Simulation summary

At the PBE0-D3(BJ)/SMD//B3LYP-D4 level, HCl attack on a GeCl3-OGeH3 cluster representing GeO2 with Ge–O bond rupture in aqueous medium (associative mechanism, 3 additional explicit waters, preformed etchant complex at 1 mol/L) (remark: this method missed its lab check; the change with temperature is unreliable) shows a decadic logarithm of the Eyring–Polanyi rate per bond in s⁻¹ at 80 °C with the pre-formed etchant complex at 1 mol dm⁻³ of 2.8. At the transition-state theory on r2SCAN+rVV10 level, bis(cyclopentadienyl)dihydridomolybdenum adsorbed on a full inhibitor layer of acetylacetone (enol) (bound by Hacac + NH2* → C5H7O2* + NH3; 3.4 per nm²), less one molecule per cell, on amorphous Si3N4 film surface with NH2 and NH site densities of 4.3 and 4.3 nm⁻², respectively (A = 1.16 nm² per cell) (remark: not checked against measurements; one patch of a glass that a learned potential made; the slab has a lower form; with estimated vibrations) shows an Arrhenius activation energy of molecular desorption at 250 °C of 0.63 eV, a log₁₀ of the Arrhenius prefactor for desorption of the intact molecule, in s⁻¹, at 250 °C of 17.0, a 150 °C rate constant for desorption as the intact molecule, as log10(k/s⁻¹) of 9.5, a 250 °C rate constant for desorption as the intact molecule, as log10(k/s⁻¹) of 10.9 and a 350 °C rate constant for desorption as the intact molecule, as log10(k/s⁻¹) of 11.9. According to transition-state theory with Eckart tunneling on ωB97M-V//ωB97X-D3(BJ), the gas-phase reaction MoOCl4 + Si(OCH3)(OSiH3)3 → MoO(OSi(OSiH3)3)Cl3 + CH3Cl (second reactant: a molecular model of a methoxy group; surface modeled: silica) (remark: not checked against measurements) has a log₁₀ of the rate coefficient in cm³ molecule⁻¹ s⁻¹ at 100 °C in the high-pressure limit of -42.3, a log₁₀ of the rate coefficient in cm³ molecule⁻¹ s⁻¹ at 200 °C in the high-pressure limit of -36.9, a log₁₀ of the rate coefficient in cm³ molecule⁻¹ s⁻¹ at 300 °C in the high-pressure limit of -33.2 and a log₁₀ of the rate coefficient in cm³ molecule⁻¹ s⁻¹ at 400 °C in the high-pressure limit of -30.6. At the PBE0-D3(BJ) level, gaseous Se(OtBu)2 shows a μ of 0.58 D, an energy of the highest occupied molecular orbital of -6.10 eV, a calculated HOMO-LUMO energy gap of 5.70 eV, an E_ZPE of 661.0 kJ mol⁻¹, a standard absolute molar entropy, 298 K of 491 J/(mol K) and a harmonic wavenumber of the most intense infrared absorption of 3140 1/cm. According to harmonic transition-state theory on r2SCAN+rVV10//rev-vdW-DF2, the reaction HF* → F* + H* on Si-terminated C54-TiSi2(111) (remark: the same calculation in rev-vdW-DF2 missed its lab check on barriers) has a log10 of the forward rate constant in s⁻¹ at 200 °C of 9.7, a log10 of the forward rate constant in s⁻¹ at 300 °C of 9.9, a log10 of the forward rate constant in s⁻¹ at 400 °C of 10.1, a log10 k_b (s⁻¹ per site, unit coverages) at 300 °C of 0.0 and a log10 of the reaction probability per gas-surface collision at 300 °C of -2.0. At the transition-state theory on ωB97M(2)//PBE0-D3(BJ) level, the gas-phase reaction AlH2(OMe) → AlH + MeOH (remark: not checked against measurements) shows a log10 of the first-order rate coefficient at the high-pressure limit, in s⁻¹, at 200 °C of -19.7, a log10 of the first-order rate coefficient at the high-pressure limit, in s⁻¹, at 300 °C of -13.9 and a log10 of the first-order rate coefficient at the high-pressure limit, in s⁻¹, at 400 °C of -9.8. According to transition-state theory on ωB97M(2)//PBE0-D3(BJ), the gas-phase reaction SiMe3(NC4H8) + H2O → SiMe2(NC4H8)(OH) + CH4 (NC4H8: pyrrolidino) (remark: not checked against measurements; the barrier from the reactants' complex may be much higher) has a log10 of the pseudo-first-order rate coefficient (s⁻¹) at 200 °C under 100 Pa of the co-reactant of -19.3, a log10 of the pseudo-first-order rate coefficient (s⁻¹) at 300 °C under 100 Pa of the co-reactant of -15.6 and a log10 of the pseudo-first-order rate coefficient (s⁻¹) at 400 °C under 100 Pa of the co-reactant of -13.0. At the r2SCAN with semicore states level, an O atom (bonded to 3 In and 1 Zn at 2.07 to 2.17 Å) in a-InGaZnO4 (pristine structure from quench run 7) (remark: such values missed their lab check; a learned potential made the glass) shows a nuclear quadrupole coupling constant C_Q of ¹⁷O of -1.93 MHz. At the r2SCAN+rVV10 level, atomic F adsorbed on fluorinated monoclinic HfO2(001), with 7.6 bridging F per nm² (coverage 0.95 per nm²) (remark: one of several forms of this termination; the surface is metastable, as it has a lower form) shows a surface deformation energy of 1.45 eV, a ΔE_int of the deformed adsorbate and slab of -3.76 eV, a nonlocal dispersion contribution to the adsorption energy of -0.09 eV, a ΔZPE of adsorption of 0.06 eV and a maximum adsorbate vibrational wavenumber (harmonic approximation) of 572 1/cm. According to r2SCAN+rVV10, the etch step (*O)SiF3 + H2O(g) → *OH + SiF3(OH)(g) (H2O breaking the last Si-O back bond; once the site has reacted with 2 HF) on amorphous SiO2 with 4.1 OH per nm² (at a site where one Si atom starts bonded to F at 1.56, F at 1.57, F at 1.57, O at 1.60 Å, 1.45 nm² cell) (remark: not checked against measurements; one patch of a glass that a learned potential made; one site of one small amorphous model; the surface is metastable, as it has a lower form) has an initial-state adsorption energy E_ads (negative values indicate binding) of -0.59 eV, a reaction energy from the separated reactants to the separated products of 0.36 eV, a lowest reaction energy found among the sites, separated reactants to separated products of 0.15 eV and a reaction energy from the separated reactants to the adsorbed products, before desorption of -0.42 eV. At the TASK on r2SCAN geometries level, cubic SiC (3C, F-43m) doped with 7.6×10²⁰ cm⁻³ In (1.56% of the C sites) (non-SOC calculation, ordered array of neutral impurities, host at its undoped r2SCAN lattice constants) (remark: not checked against measurements) shows a calculated mean energy of the second-lowest minority-spin impurity band in the gap (above the valence band edge) of 1.89 eV, a calculated bottom of the second-lowest minority-spin impurity band in the gap (above the valence band edge) of 1.73 eV, a calculated top of the second-lowest minority-spin impurity band in the gap (above the valence band edge) of 2.08 eV, a filling of the second-lowest minority-spin impurity band in the gap of 51 %, a share on In of the second-lowest minority-spin impurity band in the gap of 31 % and a contribution from atoms neighbouring the In impurity to the second-lowest-lying minority-spin defect band in the gap of 25 %. At the r²SCAN level, an In atom (with a share of the trapped electrons; neighbours O at 2.11, 2.14, 2.24, 2.29 and 2.31 Å; nearest metal In at 2.88 Å; 1.91 Å from the defect) at an O vacancy (charge 0; the missing O was bonded to 3 In; nearest metals In at 1.3 Å, In at 1.9 Å, In at 2.5 Å, In at 3.6 Å and In at 3.6 Å) in a-In–Ga–Zn–O with cation ratio In:Ga:Zn = 10:1:1 (remark: such values missed their lab check, which had only other elements; a learned potential made the glass; includes a lasting rearrangement of the glass) shows a C_Q(¹¹⁵In) of -207 MHz and an electric field gradient asymmetry parameter of 0.63. According to PBEsol on r2SCAN geometries, Hf on Al's site at the superlattice intrinsic stacking fault on (111) in Al3Sc (Pm-3m) (with a shift of 1/3[-1-12]) (remark: not checked against measurements) has a ΔE_seg (site adjacent to the fault plane, nearest position, negative = segregation favored) of -0.139 eV and a segregation energy at the lowest-energy site near the fault (negative = bound) of -0.213 eV. According to harmonic transition-state theory on r2SCAN+rVV10//rev-vdW-DF2, the surface reaction MoO(ads) → Mo(ads) + O(ads) on Mo(111) (remark: the same calculation in rev-vdW-DF2 missed its lab check on barriers) has a log10 of the forward rate constant in s⁻¹ at 200 °C of 2.1, a log10 of the forward rate constant in s⁻¹ at 300 °C of 4.0, a log10 of the forward rate constant in s⁻¹ at 400 °C of 5.4 and a log10 k_b (s⁻¹ per site, unit coverages) at 300 °C of 6.0. At the GGA-PBEsol level, perovskite (BaTiO3)_8 containing 3 substitutional Zr at Ti positions (SG Cm, 1 SQS cell, unstressed) (remark: not checked against measurements) shows a calculated energy gap of 2.58 eV. At the r2SCAN-D4//ωB97X-D3(BJ) level, the CClBr⁻ + I dissociation channel of electron attachment to an isolated CClBrI molecule (remark: not checked against measurements) shows a thermochemical reaction threshold ΔE(0 K) of -0.11 eV. According to GGA-PBEsol, an atomic Cl adsorbate on the (111)-oriented surface of cubic copper (No. 225) (Cl adsorbed in the fcc site at the terrace center, coordinated to 3 terrace Cu atoms, on unreconstructed stepped (557) with 12.4 Å terraces and close-packed, square-microfacet A steps, one Cl every 7.6 Å along the step direction) has a height relative to the unrelaxed terrace of 1.80 Å and a minimum Cl-Cu distance of 2.33 Å. At the ωB97M-V//ωB97X-D3(BJ) level, the gas-phase dissociative electron attachment e⁻ + SOF2 → SF2⁻ + O (remark: not checked against measurements) shows a thermochemical reaction threshold ΔE(0 K) of 4.06 eV. At the GGA-PBEsol level, Rh on W's site at the 1/2⟨111⟩ screw dislocation in W (Im-3m) (Burgers vector 1/2⟨111⟩, line along ⟨111⟩, one defect per 8.2 Å of line) (remark: the same calculation in r2SCAN missed its lab check) shows a binding energy to the dislocation (positive = attractive) of 1.13 eV. At the r2SCAN+rVV10 level, the reaction SiH4(g) + H* → SiH3* + H2(g) (exchange with a surface group; the molecule's Si atom gives one of its own H atoms to the leaving group, and takes the surface's) at a surface Si atom on H-terminated Si(110) (A = 1.25 nm² per surface cell) shows a zero-point correction to E_a from the adsorbed state of -0.12 eV, a zero-point energy correction to the transition-state energy relative to the separated reactants of -0.09 eV, a zero-point vibrational energy (ZPVE) correction to the adsorption energy of the reactant before it reacts of 0.03 eV and a difference in zero-point energy between the separated products and the separated reactants (products minus reactants) of -0.10 eV. At the ωB97M-V//ωB97X-D3(BJ) level, gaseous SnCl3(OCH2CF3) (name: trichloro(2,2,2-trifluoroethoxo)tin) shows a Cl 3p component of the MO hosting the attached electron after geometry relaxation of the anion of 44 %, a Sn 5s component of the MO hosting the attached electron after geometry relaxation of the anion of 34 %, a Sn 5p component of the MO hosting the attached electron after geometry relaxation of the anion of 15 % and an rms radius of the added electron's orbital at the anion equilibrium geometry of 2.3 Å. At the PBEsol (partly with r2SCAN force constants) + T-matrix and Boltzmann transport level, Sb replacing Si (SbSi) in zinc-blende Ge0.5Si0.5 (ordered approximant, net defect charge +1 e, 1×10²⁶ defects/m³, e-ph scattering omitted) (remark: the same calculation in r2SCAN missed its lab check on dopants that give free carriers; the real, disordered material conducts heat much less well) shows a mean defect-induced phonon scattering rate at 0.5 THz of 0.023 ns⁻¹, a mean defect-induced phonon scattering rate at 1 THz of 0.52 ns⁻¹, a mean defect-induced phonon scattering rate at 1.5 THz of 6.5 ns⁻¹, a mean defect-induced phonon scattering rate at 2 THz of 130 ns⁻¹, a mean defect-induced phonon scattering rate at 3 THz of 37 ns⁻¹ and a mean defect-induced phonon scattering rate at 4 THz of 33 ns⁻¹. At the r²SCAN level, an O atom (bonded to 2 Ga and 1 Zn; 2.45 Å from the defect) at an O vacancy holding two H (charge +2; as one H on metal and a hydroxyl; the missing O was bonded to 1 In and 2 Ga; nearest metals Ga at 2.0 Å, In at 2.0 Å, Ga at 2.5 Å, Zn at 3.5 Å and Ga at 3.5 Å) in a-In–Ga–Zn–O with cation ratio In:Ga:Zn = 2:3:1 (remark: not checked against measurements; a learned potential made the glass; without the cell's charged background, about 0.2 eV higher per unit of positive charge; with the core hole its sign may differ) shows a ΔE_B(O 1s, initial state) with respect to the pristine-film O average of -0.13 eV and an initial-state O 1s core-level binding energy shift relative to the same atom in the defect-free structure of 0.43 eV. At the r²SCAN level, scandium-doped wurtzite GaN (16.7% of cation sites) (zero stress, one Ga40Sc8N48 special quasirandom structure (SQS)) (remark: not checked against measurements) shows a thickness-mode electromechanical coupling coefficient kt² of 3.8 %.